Computed values

Compound  Space group  Method  Computed band gap [eV]
SrCaAg₄S₄ (strontium calcium silver sulfide)  C2/m, No. 12  DD-RSH-CAM  2.23